formula; space group; system; functional; remark; result
regular As–As bond carrying 2 additional F atoms, near the Al2O3/As-terminated GaAs(001) interface; -; 1.0 Å into the GaAs from interface 1, the upper As-terminated (001) face of GaAs against Al2O3; HSE06; "one site in one model; the passivant doesn't stay bonded at the defect; the defect moves or rebonds away from this site; not checked against measurements"; "energy released on binding 2 free F atoms at constant charge -1 9.45 eV; binding energy w.r.t. 2 gas-phase F atoms (positive when bound), Fermi level at the valence band edge of GaAs 9.66 eV; binding energy relative to 2 free F atoms (positive if bound), Fermi level at mid-gap of GaAs 10.91 eV; energy released on binding 2 free F atoms, E_F = E_CBM of GaAs 12.16 eV"
B-Nb2O5; -; Zn-on-Nb substitution, with chemical potentials relative to the elements of 0 eV for Zn and 0 eV for Nb; r²SCAN with HSE06 band edges; not checked against measurements; "formation energy at the VBM for charge state +3 6.28 eV; formation energy at the VBM for charge state +2 6.99 eV; formation energy at the VBM for charge state +1 7.96 eV; formation energy at the VBM for charge state 0 9.51 eV; formation energy at the VBM for charge state -1 11.45 eV; formation energy at the VBM for charge state -2 12.69 eV"
baddeleyite (ZrO2); -; complex formed by a Ga-on-Zr substitution and an Al-on-Zr substitution, charge -1, spin 1/2, about C1 symmetry, nucleus: Zr with 7 O at 2.05 to 2.28 Å, 3.44 Å from the atom with the most spin; PBEsol on HSE06 geometries; "this charge is never the stable one; the isotropic part is numerically unsure by about 3 MHz; the isotropic part lacks core polarization"; a_iso(⁹¹Zr) 3.20 MHz
rutile (TiO2); -; Ru-on-Ti substitution, net spin 2 μB at charge 0 and 1 μB at charge -1; DD-r²SCAN; "depends on the cell's size; such values missed their lab check"; "Franck–Condon relaxation energy in charge state 0 after a vertical transition from charge state -1 0.70 eV; Huang–Rhys factor in charge state 0, starting from the geometry of charge state -1 13; effective phonon energy at charge 0, 0/-1 configuration coordinate 45 meV; Franck–Condon relaxation energy in charge state -1 after a vertical transition from charge state 0 0.67 eV; Huang–Rhys factor in charge state -1, starting from the geometry of charge state 0 12; effective phonon energy at charge -1, 0/-1 configuration coordinate 44 meV"
gaseous RuH2Cl2; -; -; PBE0-D3(BJ)//ωB97X-D3(BJ); the singlet is spin-contaminated, so the true gap may be twice this; spin-state splitting (singlet minus triplet) 32.4 kJ/mol
single S adatom on the Pd(111) surface; -; -; transition-state theory on RPBE with PBEsol's prefactor; "the same calculation in r2SCAN+rVV10 missed its lab check on barriers; the slab's magnetism may be an artefact"; "hop frequency per pathway in the easiest direction at 25 °C 6.4e+06 s⁻¹; hop frequency per pathway in the easiest direction at 100 °C 1e+08 s⁻¹; hop frequency per pathway in the easiest direction at 250 °C 2.4e+09 s⁻¹; hop frequency per pathway in the easiest direction at 400 °C 1.4e+10 s⁻¹"
the transition state for diffusion of H into the N-terminated ε-TaN(10-11) surface; -; 1.2 H atoms/nm², between its most stable site up to 2.15 Å deep and that 2.15 to 4.3 Å deep; rev-vdW-DF2; the saddle leads to a state with a displaced host atom; "H height above the topmost atoms of the clean surface -3.76 Å; H–Ta NN distance 1.96 Å; H–N NN distance 2.28 Å; Bader charge of the hydrogen atom -0.51 e"
monoclinic HfO2; -; complex formed by an interstitial Li atom and a Ca-on-Hf substitution, charge 0, spin 1/2, about C1 symmetry, nucleus: O with 2 Hf at 2.07 to 2.12 Å, 1 O at 2.29 Å and 1 Ca at 2.36 Å, with the most spin; DD-PBE0 on HSE06 geometries; this charge is never the stable one; "a_iso(¹⁷O) -58.2 MHz; ¹⁷O anisotropic hfi parameter (A∥ − a)/2 -89.7 MHz; ¹⁷O NQCC -10.0 MHz; site spin magnetisation (Voronoi-cell integration) 0.572 electrons"
gas-phase dissociative electron attachment e⁻ + LaCl2(NHtBu) → LaCl2⁻ + NHtBu; -; -; CCSD(T)//ωB97X-D3(BJ); not checked against measurements; thermochemical threshold at 0 K 2.63 eV
amorphous oxide with a metal composition of In:Ga:Zn = 4:1:1; -; "In atom (neighbours O at 2.07, 2.14, 2.14, 2.17 and 2.26 Å; nearest metal In at 3.25 Å; 2.89 Å from the defect) at interstitial H (charge +1; as a hydroxyl; nearest metals Ga at 2.7 Å, In at 2.7 Å, In at 2.8 Å, In at 2.9 Å and In at 3.0 Å)"; r²SCAN; "not checked against measurements; a learned potential made the glass; includes a lasting rearrangement of the glass; without the cell's charged background, about 0.2 eV higher per unit of positive charge; with the core hole its sign may differ"; "initial-state chemical shift of the In 1s binding energy from its mean in the defect-free film 0.67 eV; initial-state In 1s core-level binding energy shift relative to the same atom in the defect-free structure 0.47 eV"
O-vacancy defect near the HfO2(100) (orthorhombic)/SiO2 (amorphous) interface; -; 1.8 Å into the orthorhombic HfO2 from interface 1, total charge +1, reaction: H in the O vacancy → the vacancy + H on a nearby anion; HISS; "one path at one site in one model; not checked against measurements"; "activation barrier in the forward direction 3.31 eV; activation energy for the reverse reaction, E_a,r 0.37 eV; reaction energy 2.94 eV"
MgZnO2 (Pmc21) with 12.5% of the Mg sites occupied by W (2.6×10²¹ cm⁻³); -; ordered alloy, periodic array of neutral dopants, at the undoped r2SCAN lattice, no spin-orbit coupling; TASK on r²SCAN geometries; "not checked against measurements; the host is distorted throughout the cell"; "dopant-induced VB edge shift (host-core reference) -0.060 eV; unfolded spectral weight of the valence band maximum 58 %; W-projected weight of the valence-band edge 0.2 %; VBM spin splitting (minority − majority) 0.018 eV"
an As dangling bond (backed by one Al, one Ga and one In) near the interface of Al2O3 on As-terminated In0.5Ga0.5As(001); -; 1.0 Å into the In0.5Ga0.5As from interface 2, the lower As-terminated (001) face of In0.5Ga0.5As against Al2O3, total charge -1, reaction: As-H → bare As + H in a nearby bond; HSE06; "one path at one site in one model; the bonds that change differ from those named; not checked against measurements"; "activation barrier in the forward direction 0.96 eV; activation energy for the reverse reaction, E_a,r 0.89 eV; reaction energy 0.07 eV"
AlSb; F-43m; substitutional Zn on the Al site at the Sb-core 30° Shockley partial, Burgers vector 1/6⟨112⟩, line along ⟨110⟩, glide plane (111), core structure: glide set, with its core atoms paired along the line, one defect per 17.5 Å of line; HSE06 on r²SCAN geometries; "the same calculation in r2SCAN missed its lab check in Si; includes the potential of a charged line, which depends on the cell"; "defect–dislocation interaction energy, attraction counted as positive, Fermi energy 0.14 eV above the valence band edge 0.33 eV; defect–dislocation interaction energy, attraction counted as positive, Fermi energy 1.01 eV above the valence band edge 0.33 eV"
a free-standing (011) film of 8 cation layers cut from polar orthorhombic (Pca21) Hf0.5Zr0.5O2; -; polar axis c, Hf and Zr in alternate planes, at -3% biaxial strain, bare; PBEsol on r²SCAN+rVV10 geometries; not checked against measurements; E_rel of the parent bulk at equal strain (ref. unstrained bulk m-phase, P21/c) 121.2 meV per cation
amorphous SiO2 surface with a free OH density of 1.4 nm⁻²; -; one impact of a neutral 25 eV Kr atom, incident along the normal, aimed at a point 0.1 Å from the highest Si atom, on a line that passes 1.28 Å from O at the top and 1.96 Å from H 0.1 Å above the top, slab at 0 K, at the moment of the greatest force on the projectile; RPBE on r²SCAN geometries; "not checked against measurements; one trajectory, not a mean; a learned potential made the glass"; potential energy relative to the slab at rest and the projectile at infinity 11.34 eV
aqueous etch step in which H2O, aided by the F⁻ ion, breaks the Si-O bond of the SiO2 model cluster Si(OSiH3)3-OH; -; 3 further explicit waters, etchant at 1 mol/L, associative path; LC-ωPBE-D3(BJ)/SMD//B3LYP-D4; "this method missed its lab check; the change with temperature is unreliable"; log10(k_Eyring/s⁻¹) per bond at 80 °C with 1 mol/L etchant 0.2
an O vacancy with 2 N in place of 2 O beside it near the interface of amorphous Al2O3 on amorphous InGaZnO4; -; 1.2 Å into the amorphous Al2O3 from interface 1; HISS; "one site in one model; shallow levels aren't counted; includes a wider rearrangement of the stack; a more oxidized form may be more stable"; thermodynamically stable charge state with E_F at the valence band maximum of amorphous InGaZnO4 5 e
a-InGaZnO4 at a surface coverage of 6.9 OH/nm²; -; reaction O-H* + Sn(iPr)(NMe2)3 → O-Sn(iPr)(NMe2)2* + HNMe2 (first ligand exchange), 1.16 nm² cell; HSE06-D3(BJ)//r²SCAN+rVV10; one patch of a glass that a learned potential made; vacuum-aligned lowest empty level of the slab after reaction and purge of any gaseous product -2.82 eV
dimerized Si0.5Ge0.5(100)-(2×1) with all dimer atoms singly capped by chlorine; -; "etch step (*Si)SiCl3 + *Ge-Cl → *Si-*Ge + SiCl4(g), where the two that stay were already bonded before the step (SiCl4 leaving, with a neighbour's Cl; once the site has reacted with 2 HCl), at the Si that starts bonded to Cl at 2.04, Cl at 2.04, Cl at 2.04 and Si at 2.38 Å, whose 2.38 Å bond breaks, 1.22 nm² cell"; HSE06-D3(BJ)//r²SCAN+rVV10; "r2SCAN+rVV10 missed its lab check on desorption; includes the strain of a crowded layer; may include the relief of strain in an etched pit; one random arrangement of the alloy"; "reaction energy to separated products 0.98 eV; E_des of the gaseous product 0.33 eV"
bare rutile SnO2(110); -; "band of the Sn-O stretch of O bonded to Hf and two Sn (mixed with the skeletal bend at Hf bonded to three Cl and three O; skeletal bend at Sn bonded to six O; one mode per cell) at the reacting site after the step HfCl4 → HfCl3* + Cl*, 1.3 nm² cell"; PBEsol; "not checked against measurements; the product may have lower forms; less sure, as it couples to atoms that were held; rough, from few k-points"; infrared intensity per cell, sum of the two in-plane polarizations 8.1 km/mol
α-Al2O3; -; complex formed by a Zn-on-Al substitution and a Mg-on-Al substitution, charge +1, spin 3/2, about C1 symmetry, nucleus: Al with 6 O at 1.83 to 1.99 Å, 6.6 Å from the atom with the most spin; PBEsol on HSE06 geometries; the isotropic part lacks core polarization; "isotropic component of the aluminum-27 hyperfine interaction -5.73 MHz; ²⁷Al anisotropic hyperfine constant b (A∥ = a + 2b) 0.25 MHz"
bare In0.5Ga0.5As(110) surface; -; N atom (bonded to 2 C and Si, and to In of the surface) of intact adsorbed SiMe3(NMe2), coverage 0.69 per nm²; HSE06 ΔSCF on r²SCAN+rVV10 geometries; "its lab check passed, but had no case like this; the alloy is an ordered stand-in"; BE(N 1s) relative to E_vac of the surface prior to adsorption (single-line experimental calibration) 404.16 eV
individual Pt adatom at the Zr(0001) B-step with triangular microfacets; -; -; r²SCAN+rVV10; "this method missed its lab check on barriers; the slab's magnetism may be an artefact"; "upper-terrace surface diffusion activation energy, hop mechanism 0.278 eV; activation energy for adatom hopping along the foot of the step 0.168 eV; E_hop for descent over the step (from the upper edge) 1.491 eV; ES barrier for descent by hopping, E_saddle(step) − E_saddle(terrace) 1.144 eV; E_a for step descent by exchange (initial state at the upper step edge) 0.455 eV; Ehrlich–Schwöbel barrier via atomic exchange (saddle-point energy at the step minus that on the terrace) 0.109 eV"
amorphous oxide with a metal composition of In:Ga:Zn = 1:1:4; -; "O atom (bonded to 1 In, 1 Ga and 2 Zn; 3.65 Å from the defect) at an O vacancy holding two H (charge +2; as one H on metal and a hydroxyl; the missing O was bonded to 2 In and 2 Zn; nearest metals In at 1.9 Å, Zn at 2.1 Å, Zn at 2.2 Å, Ga at 3.1 Å and In at 3.2 Å)"; r²SCAN; "such values missed their lab check; a learned potential made the glass"; "C_Q(¹⁷O) 2.08 MHz; EFG asymmetry parameter η 0.75"
AlN, layered hexagonal, buckling suppressed by constraint, cation-site dopants Zn (16.7%) and Ti (16.7%); -; clamped to the wurtzite phase's (0001) plane at -3% biaxial strain, one quasi-random Al32Zn8Ti8N48 cell; HSE06 on r²SCAN+rVV10 geometries; this method missed its lab check; calculated bandgap energy (counting any defect levels) 1.92 eV
amorphous indium-gallium oxide (2:1 In:Ga); -; O atom (bonded to 4 In at 2.11 to 2.28 Å), defect-free, quenched sample 6; HSE06 on r²SCAN geometries; "such values missed their lab check; a learned potential made the glass; the sign means little, as η is near 1"; C_Q(¹⁷O) -2.08 MHz
TaB2; P6/mmm; interstitial Ag (Ag_i) diffusion; r²SCAN; -; "magnetic moment of Ag at the transition state 0 Bohr magnetons; transition-state relaxation volume 32.2 Å^3; shortest Ag-B interatomic distance at the saddle point 2.16 Å; shortest Ag-Ta interatomic distance at the saddle point 2.57 Å"
rhombohedral BaTiO3; -; P-on-Ti substitution, with the pure elements as reservoirs; r²SCAN with HSE06 band edges; not checked against measurements; "formation energy (E_F = E_g/2) 2.98 eV; most stable charge state with the Fermi level at midgap 1 e"
Cu_2 supported on Si(100)(2×1)-Cl, two Cl per dimer (one on each dimer atom); -; unreacted with the surface; HSE06+D3(BJ)//r²SCAN+rVV10; "the same calculation in r2SCAN+rVV10 missed its lab check; an atom lies within the surface; rests on an intact structure that is metastable against reacting with the surface"; E(heaped or upright) − E(flat-lying) -0.14 eV
a P vacancy near the interface of HfO2 on In-terminated InP(001); -; 2.0 Å into the InP from interface 2, the lower cation-terminated (001) face of InP against HfO2, at a site bonded to 4 In; HISS; "one site in one model; one charge is only metastable; the defect moves or rebonds away from this site; includes a wider rearrangement of the stack; not converged with the cell's size; the same calculation in HSE06 missed its lab check"; "ε(-1/-3) − E_VBM, InP 1.93 eV; ε(-3/-4) − E_VBM, InP 2.62 eV"
ZnS; F-43m; in shear on (111) along [11-2], other stresses relaxed; r²SCAN; "not checked against measurements; another distortion may set in much earlier"; shear strain (engineering) at peak stress 52.5 %